Al1 B1 P2 [P3m1, trigonal] by PET-OMat-S (machine-learned potential) → ΔE$_{f}$ -0.2 eV/atom
In3 N8 V3 [Pm, monoclinic] by LDA (remark: doubtful: it includes the strain energy of another functional's geometry) → ΔE$_{f}$ -0.5 eV/atom
Si4 Ta1 Ti1 Zr2 [Pmm2, orthorhombic] by vdW-DF-cx (remark: doubtful: it includes the strain energy of another functional's geometry) → ΔE$_{f}$ -0.5 eV/atom
B4 Mn6 Sr1 [P-3m1, trigonal] by PBE → ΔE$_{f}$ 0.1 eV/atom
GaScNAs [P3m1] by PBE → ΔE$_{f}$ -0.9 eV/atom
ordered Sc$_{0.5}$Ga$_{0.5}$N [P3m1, trigonal] by r2SCAN → ΔE$_{f}$ -1.2 eV/atom
Cd6HgTe7 [R3m] by PBE → ΔE$_{f}$ -0.4 eV/atom
Hf2 N5 Nb2 W1 [Immm, orthorhombic] by LAK (remark: doubtful: it includes the strain energy of another functional's geometry) → ΔE$_{f}$ -1.1 eV/atom
TaNbN2 [Imm2] by MACE-MPA-0 (machine-learned potential) → ΔE$_{f}$ -1.1 eV/atom
Bi3 Se1 Te2 [P-3m1, trigonal] by r2SCAN+rVV10 (remark: doubtful: it includes the strain energy of another functional's geometry) → ΔE$_{f}$ -0.2 eV/atom
P1 Pt2 [P4/nmm, tetragonal] by PBE → ΔE$_{f}$ -0.1 eV/atom
Ba2SrSn3O9 [P4/mmm] by RPBE (remark: doubtful: it includes the strain energy of another functional's geometry) → ΔE$_{f}$ -2.0 eV/atom